Formula; Space group; Case; Method; Remark; Result
SnMgCl6; P312; -; WC; -; CBM effective mass 0.37 m_e
VInSrF6; P312; -; SevenNet-l3i5 (machine-learned potential); without LO-TO splitting; highest-frequency Γ mode without LO–TO splitting 465 cm-1
K2NiF4-type Ca2GeO4; -; +0.5% uniaxial strain along [110]; PBEsol; -; "total energy per atom referenced to zero strain 0.189 meV per atom; uniaxial normal stress (compression negative) 1.041 GPa"
InGa3P4; P3m1; -; revTPSS; -; calculated band-gap energy 1.0 eV
C9H4ClN3S2; P2_1/c; -; HSE06+D3; -; "mass density 1.674 g cm⁻³; average nearest-neighbor distance 1.282 Å; cell length a 4.619 Å; length of lattice vector b 20.56 Å; c lattice constant 10.61 Å; conventional-cell β 92.44 degrees"
TiMnIrRu; F-43m; -; HSE03; -; net magnetization 1.1 Bohr magnetons per atom
NiSrSb2O6; R3; -; r2SCANh; -; largest atomic spin magnetic moment 1.702 μ_B
Sn3CdS4; R-3m; -; r2SCAN; -; "mass density 5.268 g cm⁻³; average nearest-neighbor distance 2.849 Å; cell length a 4.061 Å; c lattice constant 79.01 Å; average nearest-neighbor distance at the 6-coordinate S site 2.866 Å"
Cd5Zn2Se3Te4; R3m; -; PBEsol; without LO-TO splitting; highest-frequency Γ mode without LO–TO splitting 219 cm-1
Pt5Mg2P2; P4/mmm; -; r2SCAN; -; calculated band-gap energy 0.0 eV
Al2ScInN4; P3m1; -; LDA; -; CBM effective mass 0.29 m_e
Al8RhTa2Ti; Pmm2; -; r2SCAN; -; N(E) within ~0.4 eV of E_F 0.438 states/eV per atom